DFT results

transition-state theory on r2SCAN+rVV10 run on bare Cu(111), reaction HfCp(NMe2)3 → Hf(C5H5)(NMe2)2* + NMe2* (HfCp(NMe2)3 = (cyclopentadienyl)tris(dimethylamido)hafnium) at a full inhibitor layer of thiophene (bound by thiophene → C4H3S* + ½ H2; 4.7 per nm²), less one molecule per cell,, 1.48 nm² cell, gas at 10 Pa (remark: not checked against measurements; a surface atom is drawn up, over an unknown barrier; an unconfirmed saddle; the inhibitors move aside, over an unknown barrier; the product can fall back, so it assumes a further step that takes 1 s; with estimated vibrations) finished: log10 of the net rate per site in s⁻¹ at 150 °C, ignoring competing reactions = -30.3, log10 of the net rate per site in s⁻¹ at 250 °C, ignoring competing reactions = -27.8, log10 of the net rate per site in s⁻¹ at 350 °C, ignoring competing reactions = -26.1
transition-state theory on rev-vdW-DF2//r2SCAN+rVV10 run on Ru(0001), with a full layer of H in fcc hollows, reaction Hf(MeCp)2Me(OMe) → Hf(MeCp)2(OMe)* + Me* (Hf(MeCp)2Me(OMe) = methoxo(methyl)bis(methylcyclopentadienyl)hafnium), 1.01 nm² cell, gas at 10 Pa (remark: this method missed its lab check on sticking probabilities; another reaction may be faster; crowded by its periodic images; from a constrained structure, not a true saddle; the product can fall back, so it assumes a further step that takes 1 s; with estimated vibrations) finished: log10 of the net rate per site in s⁻¹ at 150 °C, ignoring competing reactions = -15.3, log10 of the net rate per site in s⁻¹ at 250 °C, ignoring competing reactions = -15.4, log10 of the net rate per site in s⁻¹ at 350 °C, ignoring competing reactions = -15.5, log10 of the net rate per site in s⁻¹ at 450 °C, ignoring competing reactions = -15.5
transition-state theory on HSE06-D3(BJ)//r2SCAN+rVV10 run on AlN(0001), with NH2 on three in four of the top Al atoms and NH3 on the rest, carrying the product of N-H* + Ru(EtCp)(NC4H4) → N-Ru(EtCp)* + pyrrole, reaction Ru(EtCp)* + H2 → RuH* + EtCpH, 1.00 nm² cell, gas at 10 Pa (remark: not checked against measurements; a higher saddle may lie on the way; the polar slab has an unscreened field; the precursor's own reaction is doubtful; the product can fall back, so it assumes a further step that takes 1 s; with estimated vibrations) finished: log10 of the net rate per site in s⁻¹ at 150 °C, ignoring competing reactions = -24.4, log10 of the net rate per site in s⁻¹ at 250 °C, ignoring competing reactions = -20.7, log10 of the net rate per site in s⁻¹ at 350 °C, ignoring competing reactions = -16.2, log10 of the net rate per site in s⁻¹ at 450 °C, ignoring competing reactions = -12.9
transition-state theory on rev-vdW-DF2//r2SCAN+rVV10 run on hydroxylated rutile SnO₂(110), with 4.7 terminal OH and 4.7 bridging OH per nm², reaction O-H* + MoO2Cl2 → O-MoO2Cl* + HCl at a full inhibitor layer of (dimethylamino)trimethylsilane (bound by SiMe3(NMe2) + H* → SiC3H9* + C2H7N; 2.3 per nm²), cell footprint 1.29 nm², gas pressure set to 10 Pa (remark: not checked against measurements; from a constrained structure, not a true saddle; sensitive to the slab's thickness; the products lie above the transition state; with estimated vibrations) finished: log10 of the net rate per site in s⁻¹ at 250 °C, ignoring competing reactions = -8.3, log10 of the net rate per site in s⁻¹ at 400 °C, ignoring competing reactions = -5.9, log10 of the net rate per site in s⁻¹ at 550 °C, ignoring competing reactions = -4.5
transition-state theory on rev-vdW-DF2//r2SCAN+rVV10 run on amorphous Ta₂O₅ with 4.7 OH per nm² after the reaction O-H* + MoCp2H2 → O-MoH(C₅H₅)₂* + H₂, reaction MoH(C5H5)2* + H2 → MoH2(C5H5)* + CpH, cell footprint 1.27 nm², gas pressure set to 10 Pa (remark: not checked against measurements; one patch of a glass that a learned potential made; the precursor's own reaction is doubtful; the slab has a lower form) finished: log10 of the net rate per site in s⁻¹ at 150 °C, ignoring competing reactions = -19.9, log10 of the net rate per site in s⁻¹ at 250 °C, ignoring competing reactions = -15.6, log10 of the net rate per site in s⁻¹ at 350 °C, ignoring competing reactions = -12.7, log10 of the net rate per site in s⁻¹ at 450 °C, ignoring competing reactions = -10.6
transition-state theory on r2SCAN+rVV10 run on clean W(110), reaction Mo(NMe2)4 → Mo(NMe2)3* + NMe2* (Mo(NMe2)4 = tetrakis(dimethylamido)molybdenum) at a full inhibitor layer of butanethiol (bound by BuSH → C4H9S* + ½ H2; 6.1 per nm²), less one molecule per cell,, cell footprint 1.48 nm², gas pressure set to 10 Pa (remark: not checked against measurements; from a constrained structure, not a true saddle; its electronic state is in doubt; the final products' energy is unknown; the reference layer relaxed to a lower form; with estimated vibrations) finished: log10 of the net rate per site in s⁻¹ at 150 °C, ignoring competing reactions = -83.5, log10 of the net rate per site in s⁻¹ at 250 °C, ignoring competing reactions = -68.7, log10 of the net rate per site in s⁻¹ at 350 °C, ignoring competing reactions = -58.7
transition-state theory on rev-vdW-DF2//r2SCAN+rVV10 run on clean NiAl(110) surface, reaction HfCl4 → HfCl3* + Cl* at a full inhibitor layer of butanethiol (bound by BuSH → C4H9S* + ½ H2; 6.5 per nm²), less one molecule per cell,, cell footprint 0.92 nm², gas pressure set to 10 Pa (remark: not checked against measurements; the product can fall back, so it assumes a further step that takes 1 s; the reference layer relaxed to a lower form; with estimated vibrations) finished: log10 of the net rate per site in s⁻¹ at 150 °C, ignoring competing reactions = -16.2, log10 of the net rate per site in s⁻¹ at 250 °C, ignoring competing reactions = -13.8, log10 of the net rate per site in s⁻¹ at 350 °C, ignoring competing reactions = -13.4
transition-state theory on rev-vdW-DF2//r2SCAN+rVV10 run on clean TiN(100) surface, reaction Mo(CO)6 → Mo(CO)5* + CO* at a full inhibitor layer of ethanethiol (bound by EtSH → C2H5S* + ½ H2; 5.0 per nm²), cell footprint 1.78 nm², gas pressure set to 10 Pa (remark: not checked against measurements; its electronic state is in doubt; the product can fall back, so it assumes a further step that takes 1 s; with estimated vibrations) finished: log10 of the net rate per site in s⁻¹ at 150 °C, ignoring competing reactions = -26.3, log10 of the net rate per site in s⁻¹ at 250 °C, ignoring competing reactions = -22.5, log10 of the net rate per site in s⁻¹ at 350 °C, ignoring competing reactions = -21.4